1. ordered ZnTe0.8S0.2 (#44), temperature: 300, mass of: S, mass: 127.6: Boltzmann equation in r²SCAN+rVV10, with S's mass set to 127.6 average lattice thermal conductivity at room temperature (BTE, r2SCAN) with the atomic mass of one element changed 9.83 W/m-K, maximum directional κ_L at room temperature from the r2SCAN phonon Boltzmann transport equation with one element's mass modified 10.16 W/m-K, smallest principal component of the lattice thermal conductivity tensor at room temperature from the Boltzmann transport equation with r²SCAN and a modified mass for one element 9.40 W/m-K, ratio of κ_ph along the most conductive direction to that along the least conductive at room temperature with one element assigned a different mass (Boltzmann transport, r²SCAN meta-GGA) 1.08, r2SCAN BTE isotope-pure κ_ph at room temperature, averaged over directions, with one element assigned a different mass 10.07 W/m-K, average phonon linewidth-to-frequency ratio at room temperature from the r2SCAN Boltzmann transport equation with the mass of one element modified 1.07 %
2. defect chalcopyrite CdAl2Te4: HSEsol (remark: without LO-TO splitting) top zone-centre optical mode 336 cm-1
3. Pr2CF2 (#164): r²SCAN+rVV10 κ_L along a at room temperature (BTE, r2SCAN) 5.93 W/m-K, κ_L along b at room temperature (r2SCAN, phonon BTE) 5.93 W/m-K, lattice thermal conductivity along the c axis at room temperature (BTE, r2SCAN) 5.50 W/m-K, MFP below which phonons contribute 50% of κ_lat at room temperature (r²SCAN, BTE) 20.1 nm, Tr(κ_L)/3 of the isotopically pure material at room temperature (BTE, r2SCAN functional) 5.79 W/m-K, four-phonon scattering fraction for heat-carrying modes at room temperature from the Boltzmann transport equation with r2SCAN 6.0 %
4. CsNiFeF6 (#74): Boltzmann equation in the hybrid HSE06 (remark: without scattering by spins) anisotropy factor κ_lat(max)/κ_lat(min) at room temperature from the BTE with the HSE06 hybrid functional 1.17, HSE06-BTE phonon thermal conductivity at room temperature, minimised over all directions 1.32 W/m-K, HSE06-BTE ⟨κ_l⟩ at room temperature 1.40 W/m-K